First-principles data

Compound & Space group & System & Theory & Result \\
\hline
Co-Cu-Al compound Co₃CuAl₄ & P4/mmm, #123 & Cd_Al (13-fold site), substituted fraction x = 1/16 & AM05 & average DOS within approximately ±0.4 eV of the Fermi level 0.416 states/eV per atom \\
RhAg2F8 & C2/m & - & AM05 & average DOS within approximately ±0.4 eV of the Fermi level 0.663 states/eV per atom; spin polarization around the Fermi energy -29.62 %; max. atomic spin moment ms 0.844 Bohr magnetons \\
scandium germanide Sc₅Ge₃ & P6₃/mcm, #193 & - & r2SCAN & average DOS within approximately ±0.4 eV of the Fermi level 0.572 states/eV per atom \\
Pd-Zn-In compound Pd₈ZnIn₂ & C2/m, #12 & - & WC & average DOS within approximately ±0.4 eV of the Fermi level 0.481 states/eV per atom \\
Ca-Rh-Ga compound CaRh₃Ga₂ & P6/mmm, #191 & V_Ga×, supercell size: 36 atoms & r2SCAN+D3(BJ)-ATM & average DOS within approximately ±0.4 eV of the Fermi level 0.566 states/eV per atom \\
platinum cadmium phosphide Pt₅CdP & P4/mmm, #123 & - & WC & average DOS within approximately ±0.4 eV of the Fermi level 0.450 states/eV per atom \\
barium zinc silicide Ba₂ZnSi₃ & Fmmm, #69 & V_Si× (site 1 of 2), supercell size: 24 atoms & HSE06 & average DOS within approximately ±0.4 eV of the Fermi level 0.433 states/eV per atom \\
Fe₆SiGe₂ & P31m, #157 & V_Fe× (13-fold site), supercell size: 27 atoms & PBEsol & average DOS within approximately ±0.4 eV of the Fermi level 0.746 states/eV per atom; spin polarization around the Fermi energy -54.01 %; total spin magnetic moment of the cell 33.79 Bohr magnetons; max. atomic spin moment ms 2.406 Bohr magnetons \\
HfZr3Al2C2 & P3m1 & - & PBEsol & average DOS within approximately ±0.4 eV of the Fermi level 0.383 states/eV per atom \\
Ba5Pd2Bi & Fmmm & neutral Bi-on-Pd antisite, 32-atom cell & r2SCAN & average DOS within approximately ±0.4 eV of the Fermi level 0.744 states/eV per atom \\
YRuO4 & P21/c & - & PBEsol & average DOS within approximately ±0.4 eV of the Fermi level 0.582 states/eV per atom \\
SrPdSb & I41md & neutral Sb vacancy, 30-atom cell & HSE06 & average DOS within approximately ±0.4 eV of the Fermi level 0.364 states/eV per atom \\
lanthanum cobalt iridium germanide LaCoIrGe₂ & I4̄m2, #119 & La_Ir×, supercell size: 25 atoms & N12 & average DOS within approximately ±0.4 eV of the Fermi level 0.663 states/eV per atom \\
Ni-Cu-Al compound NiCu₅Al₄ & Cm, #8 & Al_Cu× (next to 6 Al, 4 Cu and 2 Ni), supercell size: 30 atoms & AM05 & average DOS within approximately ±0.4 eV of the Fermi level 0.290 states/eV per atom \\
Y₅Ge₃O & P6₃/mcm, #193 & Cl_O, substituted fraction x = 1/4 & optB86b-vdW & average DOS within approximately ±0.4 eV of the Fermi level 0.494 states/eV per atom \\
Ba₂Cu₄AsSb₃ & C222, #21 & Cd_Sb (4-fold site), substituted fraction x = 1/9 & r2SCAN & average DOS within approximately ±0.4 eV of the Fermi level 0.328 states/eV per atom \\
Pt-Ir-Co compound Pt₃Ir₂Co & Cmmm, #65 & - & PBEsol & average DOS within approximately ±0.4 eV of the Fermi level 1.367 states/eV per atom; spin polarization around the Fermi energy -8.16 %; max. atomic spin moment ms 1.868 Bohr magnetons \\
Ta₂W₂S₃Se₅ & P3m1, #156 & V_W× (site 2 of 2), supercell size: 48 atoms & r2SCAN-L & average DOS within approximately ±0.4 eV of the Fermi level 0.492 states/eV per atom \\
theta-MnN & I4/mmm & Cu substituting for Mn, 1 in 16 & r2SCAN & average DOS within approximately ±0.4 eV of the Fermi level 0.288 states/eV per atom; spin polarization around the Fermi energy -1.52 %; total spin magnetic moment of the cell 4.547 Bohr magnetons; max. atomic spin moment ms 3.459 Bohr magnetons \\
Ti-Ta-Ru-Al compound Ti₂TaRu₄Al & R3m, #160 & - & PBEsol & average DOS within approximately ±0.4 eV of the Fermi level 0.179 states/eV per atom \\
pentaniobium trisilicide & P6₃/mcm, #193 & - & r2SCAN+SOC & average DOS within approximately ±0.4 eV of the Fermi level 0.651 states/eV per atom \\
Ti-Ni compound Ti₅Ni₃ & P4/mmm, #123 & Sc_Ti (14-fold site), substituted fraction x = 1/20 & LDA & average DOS within approximately ±0.4 eV of the Fermi level 1.117 states/eV per atom \\
Ta-Mo-Pt compound Ta₂MoPt & P4/mmm, #123 & - & HSE06 & average DOS within approximately ±0.4 eV of the Fermi level 0.626 states/eV per atom \\
Y-Au-In compound Y₂AuIn₈ & Cmmm, #65 & La_Y, substituted fraction x = 1/6 & N12 & average DOS within approximately ±0.4 eV of the Fermi level 0.433 states/eV per atom \\